compound; symmetry; system; functional; remark; result
CsGeO6I; P312, trigonal; -; PBEsol; -; "lowest q = 0 optical phonon frequency ν_opt (minus sign if imaginary) 54.18 cm^-1; average high-frequency dielectric constant 3.145; polarization-averaged long-wavelength refractive index 1.774; optical anisotropy Δn (ne − no) -0.211"
InAl2Te3 (indium aluminum telluride); C2/m, monoclinic; -; PET-OMAD-S+D3(BJ) (machine-learned potential); -; bulk modulus 30 GPa
ZrMoN (zirconium molybdenum nitride); P4/nmm, tetragonal; at 4 GPa; r²SCAN; -; "cell parameter a 3.201 Å; cell parameter along the c axis 7.764 Å; density 8.400 g/cc; mean nearest-neighbour distance 2.209 Å; shortest N–neighbor distance in the first coordination shell 2.183 Å; d_max from N to its first coordination shell 2.270 Å"
NaLiAgAs (sodium lithium silver arsenide); F-43m, cubic; -; PET-MAD-S 1.6 (machine-learned potential); -; "polycrystalline longitudinal sound velocity 3.702 km s⁻¹; vt (polycrystal) 1.829 km s⁻¹; ΘD (elastic) 234.8 K"
Al4P2AsSb; Pmm2, orthorhombic; -; r²SCAN; -; effective mass of electrons 0.28 m₀
KZrSbO5; C2/c, monoclinic; -; HSE06+BSE; -; index of refraction n at a wavelength of 589 nm accounting for electron-hole attraction 1.987
Hf4C2AsSe; P-6m2, hexagonal; -; HSE12s+SOC; -; density of states within about 0.2 eV of the Fermi energy 0.283 states/eV per atom
TiPt2O6; P-31m; -; r²SCAN; -; "density 9.294 g/cc; mean nearest-neighbour distance 1.999 Å; cell parameter a 5.133 Å; cell parameter along the c axis 4.181 Å; average distance from the Ti site to its 6 nearest neighbors 1.996 Å"
MgHgC4N4S4; I-4; -; r²SCAN; without LO-TO splitting; maximum zone-center phonon frequency (no LO-TO splitting) 2202 cm^-1
Ta2P3 (tantalum phosphide); P-6m2, hexagonal; -; HSE06; -; bulk modulus 160 GPa
Sc3AlN (scandium aluminum nitride); P63/mmc, hexagonal; -; r²SCAN; -; formation energy from the elements -1.10 eV atom⁻¹
Cs2MgPbSe4 (cesium magnesium lead selenide); I-42m, tetragonal; -; PBEsol; -; "C13 7.60 GPa; C33 64.40 GPa; C44 8.15 GPa; Poisson's ratio from the Hill-averaged bulk and shear moduli 0.281; polycrystalline longitudinal sound velocity 2.550 km s⁻¹; vt (polycrystal) 1.407 km s⁻¹"
W5Ag; Cmmm; -2% biaxial strain in the (001) plane; EAM (force field); without LO-TO splitting; maximum zone-center phonon frequency (no LO-TO splitting) 233 cm^-1
Pd3Al; P4/mbm; -; HSE06; -; density of states within about 0.4 eV of the Fermi energy 0.327 states/eV per atom
AuCoTe2; P63/mmc; -; PBEsol; without LO-TO splitting; maximum zone-center phonon frequency (no LO-TO splitting) 257 cm^-1
Sc2RuZn2 intermetallic; I4/mmm, tetragonal; -; BLYP; -; density of states within about 0.2 eV of the Fermi energy 0.373 states/eV per atom
MgPbCdZnTe4; P2/m, monoclinic; -; PBEsol; -; volume 27.5 Å3/atom
Al5N2As3; Imm2, orthorhombic; -; PET-OMat-S (machine-learned potential); -; formation energy from the elements -0.62 eV atom⁻¹
Zr6PtZn intermetallic; Pm-3, cubic; -; r²SCAN; -; volume 20.4 Å3/atom
Zn4SSe2Te; R3m, rhombohedral; -; HSE06; -; volume 23.7 Å3/atom
CaCo2P2; I4/mmm; -; PBEsol; -; lowest q = 0 optical phonon frequency ν_opt (minus sign if imaginary) 202.8 cm^-1
TaPd2; Cmcm; +1.6% biaxial strain in the (001) plane, other dimensions held; r²SCAN-L; -; density of states within about 0.2 eV of the Fermi energy 0.547 states/eV per atom
NbCu2 intermetallic; Immm, orthorhombic; -; PBEsol; -; formation energy from the elements 0.12 eV atom⁻¹
Pb4MgS5 (lead magnesium sulfide); R-3m, rhombohedral; at 2 GPa; HISS; -; calculated Eg^dir 1.139 eV